DFT results

Calculations on tetragonal InCuPd2 (#123) with SCAN yield a ΔH_f of -0.42 eV atom⁻¹.

With r²SCAN+SOC, we obtain for Pb2Sn2SeTe3 (R3m) (+1% biaxial strain in the (0001) plane, other dimensions held) an E_strain of 1.749 meV atom⁻¹ and an average in-plane normal stress (+ tensile, − compressive) of 0.851 GPa.

Calculations on WMo8 (I4/mmm) (+2.4% biaxial strain in the (100) plane) with EAM (force field) (remark: without LO-TO splitting) yield a highest-frequency Γ mode without LO–TO splitting of 242 cm-1.

With DFT-PBEsol, we obtain for tetragonal AlMo4 (#87) an elastic modulus C33 of 390.7 GPa, an elastic modulus C44 of 125.1 GPa, a directionally averaged bare plasma frequency of 4.082 eV, a ħω_p,ab of 3.919 eV, a Drude plasma energy ħω_p along the c axis of 4.388 eV and a mean ρ_0 × λ over crystal directions of 13.07 10⁻¹⁶ Ω m².

Calculations on orthorhombic BiBa2KO5 (#71) ((010) in-plane biaxial strain of -2%) with DFT-PBEsol (remark: without LO-TO splitting) yield a highest-frequency Γ mode without LO–TO splitting of 612 cm-1.

With DFT-HSE06, we obtain for tetragonal AlZn3Ba (#107) a mean atomic volume of 23.1 Å3/atom.

With PET-OMat-S (machine-learned potential), we obtain for monoclinic Pt5Ta (#10) a mean atomic volume of 15.8 Å3/atom.

With B1WC, we obtain for Zn4Se3S (P-43m) a calculated band gap of 2.41 eV.